Crystal; Space group; Case; Functional; Remark; Result
Fe15Ir; Pm-3m; interstitial Ni; r²SCAN; -; "effective volume of one added nickel atom 24.2 Å3; Ni-induced change in net cell magnetic moment (one atom added) 1.9 Bohr magnetons"
CoB; Pnma; interstitial Ni atom; r²SCAN; with one B atom pushed out of its site; effective volume of one added nickel atom 16.1 Å3
TaW; Fd-3m; interstitial Ni; r²SCAN; -; "effective volume of one added nickel atom 19.2 Å3; Ni-induced change in net cell magnetic moment (one atom added) 0.00 Bohr magnetons"
Cs₂Sr₃Cl₈; C2/m; interstitial Ni atom; r2SCAN+rVV10; -; "effective volume of one added nickel atom -195.8 Å3; Ni-induced change in net cell magnetic moment (one atom added) 0.00 Bohr magnetons"
Y2HfN3; Immm; interstitial Ni; r²SCAN; -; "effective volume of one added nickel atom 17.1 Å3; Ni-induced change in net cell magnetic moment (one atom added) 0.00 Bohr magnetons"
Hg₂CdTe₂S; Cmc2₁; interstitial Ni atom; r2SCAN+rVV10; -; "effective volume of one added nickel atom 5.9 Å3; Ni-induced change in net cell magnetic moment (one atom added) 0.13 Bohr magnetons"
Ca₂ScO₃; Immm; interstitial Ni atom; r²SCAN; -; "effective volume of one added nickel atom 33.3 Å3; Ni-induced change in net cell magnetic moment (one atom added) 0.00 Bohr magnetons"
ScNiP; Pnma; interstitial Ni; r²SCAN; -; "effective volume of one added nickel atom 14.9 Å3; Ni-induced change in net cell magnetic moment (one atom added) 0.00 Bohr magnetons"